formula; space group; case; functional; remark; result
a-GaZnO (Ga:Zn = 1:1); -; "O atom (neighbours Ga at 1.86 Å (which has 4 O), Ga at 1.93 Å (4 O), Ga at 1.97 Å (4 O); 1.86 Å from the defect) at an O vacancy (charge +2; the missing O was bonded to 2 Ga and 1 Zn; nearest metals Ga at 2.0 Å, Ga at 2.4 Å, Zn at 2.7 Å, Ga at 3.5 Å and Ga at 3.7 Å)"; LAK ΔSCF on r²SCAN geometries; "not checked against measurements; a learned potential made the glass; without the cell's charged background, about 0.2 eV higher per unit of positive charge"; core-level O 1s binding-energy shift (relative to its element's mean in the defect-free film) 0.91 eV
a-InZnO (In:Zn = 2:1); -; "O atom (bonded to 3 In and 1 Zn; 3.99 Å from the defect) at an O vacancy (charge 0; the missing O was bonded to 3 In and 1 Zn; nearest metals Zn at 1.8 Å, In at 1.8 Å, In at 2.5 Å, In at 2.7 Å and Zn at 3.8 Å)"; r²SCAN; "not checked against measurements; a learned potential made the glass; with the core hole its sign may differ"; "initial-state O 1s binding-energy shift (relative to its element's mean in the defect-free film) -0.20 eV; initial-state O 1s binding-energy shift (relative to the same atom without the defect) -0.43 eV"
HfO2/SiO2/(110) Si heterostructure; -; "O atom (bonded to 1 H at 0.98 Å and 2 Si at 1.73 to 1.86 Å; bonded to the added H; 0.8 Å into the amorphous SiO2 from the Si/SiO2 interface at the channel's lower face) at interstitial H (charge +1; 1.5 Å into the amorphous SiO2 from the Si/SiO2 interface at the channel's lower face) in a stack"; HSE06 ΔSCF; "atoms' shifts narrowly missed their lab check; one small model of the interface"; core-level O 1s binding-energy shift (relative to the same atom without the defect) 3.23 eV
N1 Zr1; Fm-3m, cubic; vacancy-mediated Fe diffusion, N-site substitutional–vacancy pair, vacancy also on the N site; PBEsol on r²SCAN geometries; not checked against measurements; solute-vacancy binding energy (positive if they attract) 0.01 eV
diamond (C); -; Sn at a substitutional site complexed with Be at a substitutional site (Sn_{C}–Be_{C}), charge -1, spin 1/2, about C3v symmetry, nucleus: C with 4 C at 1.54 Å, 3.95 Å from the atom with the most spin; HSE06; -; "isotropic ¹³C hyperfine coupling a 12.1 MHz; axial ¹³C hyperfine coupling b (A∥ = a + 2b) 0.19 MHz; net spin on the atom (in its Voronoi cell) 0.003 electrons; net s spin on the atom (in its PAW sphere) 0.002 electrons; net p spin on the atom (in its PAW sphere) 0.001 electrons"
A-La2O3; -; substitutional Y on the La site complexed with substitutional Hf on the La site (Y_{La}–Hf_{La}), minimum-energy configuration at every charge state; r²SCAN; not checked against measurements; "transition level above valence band (0/-1) 4.13 eV; pressure coefficient of the transition level's height above the valence band (0/-1) 16 meV/GPa; pressure coefficient of the transition level's depth below the conduction band (0/-1) -14 meV/GPa"
ionization of [MoO2(C3H3O4)2(H2O)] in water to its conjugate base [MoO2(C3H2O4)(C3H3O4)(H2O)]⁻ and H⁺; -; ligand, in any protonation state: malonate; ωB97M-V/SMD//B3LYP-D4 with no outer waters and a literature proton hydration energy; "this method missed its lab check; the method's mean absolute error on like measurements is 4.1 log units"; "pKa at 25 °C -4.3; standard Gibbs energy of reaction at 25 °C -24.8 kJ/mol"
Ga1 N1; -; substitutional Sc on the Ga site complexed with substitutional Li on the Ga site (Sc_{Ga}–Li_{Ga}), charge -1, spin 1/2, about C1 symmetry, nucleus: Ga with 4 N at 1.92 to 1.95 Å, 1.95 Å from the atom with the most spin; HSE06; the isotropic part lacks core polarization; "principal ⁶⁹Ga hyperfine value (smallest in size) -87.9 MHz; principal ⁶⁹Ga hyperfine value (middle in size) -94.9 MHz; principal ⁶⁹Ga hyperfine value (largest in size) -97.4 MHz"
low-density amorphous InGaZnO4 (4.75 g/cm³); -; "O atom (of those within 4 Å) whose 1s level changes most at an O vacancy holding one H (charge -1; with two electrons trapped on metals)"; LAK on r²SCAN geometries; "such values missed their lab check; a learned potential made the glass; most sites may ionize in a larger cell; some sites aren't minima in HSE06; some sites include a lasting rearrangement of the glass; most sites are probably less stable than at charge +1"; "size of the quadrupole coupling C_Q of ¹⁷O (mean over 26 sites) 3.88 MHz; size of the quadrupole coupling C_Q of ¹⁷O (lowest of 26 sites) 1.40 MHz; size of the quadrupole coupling C_Q of ¹⁷O (highest of 26 sites) 6.06 MHz; scatter (1σ) of the size of the quadrupole coupling C_Q of ¹⁷O (over 26 sites) 1.26 MHz; size of the quadrupole coupling C_Q of ¹⁷O (mean over the 3 sites where it's bonded to 2 In and 1 Ga) 4.50 MHz"
(110) facet of NiF2; -; top Ni atom (originally bonded to 5 F) carrying 2 Br (the surface has 2 F fewer), lateral cell area of 1.20 nm²; r²SCAN+rVV10; -; "Bader charge of the Ni atom 1.32 e; total Bader charge of the ligands -0.93 e; outward displacement of the Ni atom 0.07 Å; length of the Ni atom's shortest bond to the surface 1.98 Å; number of the Ni atom's remaining bonds to the surface 4"
Si(110) with a monolayer of H (one on each outermost Si atom); -; "etch step (*Si)Si(OH)3 + H2O2(g) → *Si(OH) + Si(OH)4(g) (H2O2 breaking the last Si-Si back bond; once the site has reacted with 2 H2O), periodic slab with a lateral area of 1.25 nm²"; rev-vdW-DF2//r²SCAN+rVV10; "not checked against measurements; may include the relief of strain in an etched pit"; "reaction energy (from the separated reactants to the separated products) -6.24 eV; reaction energy (from the separated reactants to the adsorbed products, before desorption) -6.89 eV; desorption energy of the gaseous product 0.65 eV"
interstitial H near the interface of nitrided SiO2 on Si(110); -; depth of 0.5 Å in amorphous SiO2 from interface 1, 1 N neighbor(s) in charge state +1, 1 Si neighbor(s) in charge state -1; HSE06; one site in one model; "net spin moment (charge state +1) 0.00 μB; length of the H atom's shortest bond, to N (charge state +1) 1.031 Å; intrinsic atomic orbital (IAO) charge of the H atom (charge state +1) 0.32 e"